First-principles data

## MoFe<sub>2</sub>Pt<sub>3</sub> (No. 123), (001) in-plane biaxial strain of -2.4%
PBEsol+SOC results
net magnetic moment μ: 1.04 μB/atom